Within DFT (r2SCAN), Sr3Zn3In (C2/m) is found to have a magnetization M of 0.1 μB per atom. Within DFT (r2SCAN), C17H15N7O (P-1) is found to have a non-SOC r2SCAN band gap of 2.88 eV. BaPb3I8 (R-3m) was studied in r2SCAN+rVV10, where its calculated direct band gap equals 2.60 eV and its calculated band gap in the presence of spin-orbit coupling equals 1.79 eV. Within DFT (r2SCAN), YMg (P4/nmm) is found to have an average net Bader charge per Mg atom of -0.46 e. Within DFT (r2SCAN), the 197Au Mössbauer spectrum of CaYAuZn (F-43m) is found to have an Au Mössbauer ΔEQ of 0.00 mm/s. Within DFT (r2SCAN), Ca3Cu9Al2 (Immm) is found to have a width of the hyperbolic region of 0.00 eV and an average interband contribution to Im(ε) in the 800–2500 nm range of 36. Within r2SCAN+rVV10, AuAl5Te8 (P-42m) is found to have a formation energy from the elements of -0.5 eV/atom. Within r2SCAN shifted to the HSE06 gap, CaGa2TeO6 (C2/c) is found to have a refractive index in the long-wavelength limit of 1.93, a high-frequency dielectric constant ε∞ of 3.73, a refractive index at a wavelength of 589 nm of 1.98, a static electronic birefringence of 0.114, a birefringence at 589 nm of 0.127 and a V-number of 27. Within DFT (r2SCAN), Ca5RhAg4 (P4/mmm) is found to have an imaginary part of the dielectric constant due to interband transitions at 3 eV of 3.5 and an imaginary part of the dielectric constant due to interband transitions at 5 eV of 3.6. Within DFT (r2SCAN), ScMnSb2 (P4/nmm) is found to have a DOS at EF with SOC of 0.26 per eV per atom. Within DFT (r2SCAN), RhTi6S12 (C2/m) is found to have a V/N of 18 Å^3/atom. Within r2SCAN+rVV10, Gd2Cl3 (gadolinium sesquichloride) (C2/m) is found to have a maximum sphere-projected spin moment of 7.19 Bohr magnetons. Experiment gives Gd2Cl3 (phase not stated) an ordered moment of 5.5 μB (single crystal, for Gd, Gd1 site (octahedra bases), not saturated at 14.5 K, neutron diffraction). Ba4PdPtI2 (P2/m) was studied in hybrid DFT (HSE06), where its calculated bandgap equals 0.0 eV. Sr2Ge2Bi (Cmmm) was studied in r2SCAN+rVV10, where its dNN(Ge–Ge) equals 2.54 Å, its shortest Ge–Bi distance equals 3.02 Å and its shortest Sr–Ge distance equals 3.28 Å. Cr7Te8 (C2/m) was studied in DFT (r2SCAN), where its shortest Cr–Te distance equals 2.78 Å. MgPd4In (Cmmm) was studied in DFT (r2SCAN), where its orbital-resolved DOS at EF for Pd 4d (eV⁻¹ per Pd atom) equals 0.25, its orbital-resolved DOS at EF for In 5s (eV⁻¹ per In atom) equals 0.088 and its orbital-resolved DOS at EF for In 5p (eV⁻¹ per In atom) equals 0.45.